Simulation summary

## Mg4Ag2In5(10-1) in P2/m, No. 10, top layer In, then Mg
r²SCAN results
directionally averaged tensile surface stress: 1.3 N/m

## MnSnGeO6(100) in P4_2nm, No. 102, top layer 2 O, then O
r2SCAN+U results
directionally averaged tensile surface stress: 1.6 N/m

## La2Rh5B4(111) in Fmmm, No. 69, top layer half a plane of Rh, then La
r²SCAN results
directionally averaged tensile surface stress: 2.0 N/m

## ScTa4B6 in Cmmm, (001) surface, ending in half a plane of Ta2B4 over ScTa2B2
r²SCAN results
directionally averaged tensile surface stress: 2.6 N/m

## Cu2ZnSiS4 (copper zinc silicon sulfide) in Pmn2_1, No. 31, (110)-oriented surface, top layer ZnS, then CuS
r²SCAN results
directionally averaged tensile surface stress: -0.2 N/m

## Ca5Rh2(110) in C2/c, No. 15, top layer Ca, then Rh
r²SCAN results
directionally averaged tensile surface stress: 0.0 N/m

## ScZrIn2 in P4/mmm, (102) surface, ending in ScZrIn2 over ScZrIn2
r²SCAN results
directionally averaged tensile surface stress: 1.4 N/m

## D03 Fe3Co(111), top layer half a plane of Fe, then Fe and Co
r²SCAN results
directionally averaged tensile surface stress: 1.7 N/m

## C8H8DyNO9(101) in P-1, No. 2, top layer O, then O and H
r2SCAN+rVV10 results
remark: 4f levels left out
directionally averaged tensile surface stress: 0.2 N/m

## NbAu(110) in Cmme, No. 67, top layer half a plane of NbAu, then NbAu
r²SCAN results
directionally averaged tensile surface stress: 2.4 N/m

## LaOS(100) in Cmce, No. 64, top layer half a plane of S, then La
r²SCAN results
directionally averaged tensile surface stress: 0.7 N/m

## Y2ZrS5 in Pnma, (001) surface, ending in S over 3 S
r²SCAN results
directionally averaged tensile surface stress: 2.3 N/m

## Y2AlSi2(011) in Immm, No. 71, top layer half a plane of Al, then YSi
r²SCAN results
directionally averaged tensile surface stress: 0.8 N/m

## MnInO3 (indium manganite) in P6_3/mmc, No. 194, (10-11)-oriented surface, top layer half a plane of In, then 2 O
r2SCAN+U results
directionally averaged tensile surface stress: 0.0 N/m

## YSc2InO(101) in P4/mmm, No. 123, top layer half a plane of YSc, then ScInO
r²SCAN results
directionally averaged tensile surface stress: 1.0 N/m

## BaAu2GeS4(001) in C222_1, No. 20, top layer half a plane of Ba, then S
r²SCAN results
directionally averaged tensile surface stress: 0.1 N/m

## Co9Si4B2(110) in I-42m, No. 121, top layer half a plane of CoSi2, then 2 Co
r²SCAN results
directionally averaged tensile surface stress: 1.5 N/m

## BaHf4S8(0001) in R-3m, No. 166, top layer half a plane of Ba, then 4 S
r2SCAN+rVV10 results
directionally averaged tensile surface stress: -0.2 N/m

## Fe3N2(010) in Pbcm, No. 57, top layer Fe, then Fe2N, 2 N and Fe2N
r²SCAN results
directionally averaged tensile surface stress: 1.8 N/m

## SrRh2B2 in Fddd, (010) surface, ending in B over SrRh2
r²SCAN results
directionally averaged tensile surface stress: 2.3 N/m

## Sc6InS3(10-2) in P2_1/m, No. 11, top layer S, then Sc
r²SCAN results
directionally averaged tensile surface stress: 1.3 N/m

## Cu2O in I41/amd, (001) surface, ending in Cu over O
r²SCAN results
directionally averaged tensile surface stress: 1.3 N/m

## Sr2GeF8(010) in C2/m, No. 12, top layer 2 F, then Sr2GeF4
r²SCAN results
directionally averaged tensile surface stress: 0.4 N/m

## PtO (platinum(II) oxide) in P4_2/mmc, No. 131, (110)-oriented surface, top layer half a plane of O, then Pt
r²SCAN results
directionally averaged tensile surface stress: 2.0 N/m